Computed values

Formula; Symmetry; System; Theory; Remark; ΔE_sub [eV]
Zr3Zn3N; Fd-3m, No. 227; Cd dopant on a Zr site (Cd(Zr)), substitution level 1/12; LDA; doubtful: it includes the strain energy of another functional's geometry; 2.29
L10 CoPt; -; Be dopant on a Co site (Be(Co)), substitution level 1/16; PBEsol; -; -0.69